DFT results

Calculations on Si7C (P-43m) (+1% uniaxial strain along [001]) with Tersoff (force field) yield a cell volume per atom of 17.0 A^3/atom. Calculations on GeSi5N8 (Pm) (-1% uniaxial strain along [010]) with LDA yield a computed electronic band gap of 4.07 eV. With GGA-PBE, we obtain for Mg3CdZn4Te8 (Pm) an average Te-site bond length (4 nearest neighbors) of 2.757 Å. Calculations on CsGeBrI2 (Cm) with GGA-PBE yield a bulk modulus B of 8 GPa. With GGA-PBE, we obtain for Ir5CoAl6 (Cmmm) (+1% uniaxial strain along [100]) a maximum distance from Co to its first-shell neighbors of 2.583 Å and an average strain perpendicular to the loading direction of -0.257 %. With HSE, we obtain for MgCuP (Pnma) (+3% shear strain between [100] and [001]) a computed electronic band gap of 0.52 eV. Calculations on TlSe-type InGaSe2 (I4/mcm) (+0.75% biaxial strain in the (110) plane) with PET-OMat-S (machine-learned potential) yield a cell volume per atom of 27.1 A^3/atom. With GGA-PBEsol, we obtain for SrTi2GeO6 (P4/mmm) (at 2 GPa) a volume strain εV of -1.018 %. Calculations on MgCdZn2O4 (P3m1) with HSE06@PBE yield a computed electronic band gap of 1.82 eV. Calculations on TlCl (Fm-3m) with PET-OMAD-S (machine-learned potential) yield a longitudinal sound velocity vl (polycrystalline) of 2.214 km/s, a polycrystalline transverse sound velocity of 0.986 km/s and a Debye characteristic temperature from elastic data of 104.6 K. Experimentally, TlCl (CsCl type, Pm-3m) has a longitudinal speed of sound of 2.276 km/s (300 K, Hill average from single-crystal constants, ultrasonic pulse) and a transverse speed of sound of 1.147 km/s (300 K, Hill average from single-crystal constants, ultrasonic pulse). Experimentally, TlCl (cubic, Pm-3m) has a Debye temperature of 126 K (single crystal). With SevenNet-l3i5 (machine-learned potential), we obtain for In5PAs3Sb (R3m) a Voigt–Reuss–Hill shear modulus of 20.38 GPa, an isotropic Young's modulus in the Voigt–Reuss–Hill (VRH) scheme of 53.09 GPa, a c11 of 73.51 GPa, a c12 of 31.24 GPa, a c13 of 28.27 GPa and a c33 of 81.68 GPa. Calculations on beta-silicon nitride (started as P63) with LDA yield a computed electronic band gap of 4.12 eV. In experiments on Si3N4 (amorphous), the band gap is 5.0 eV (298 K).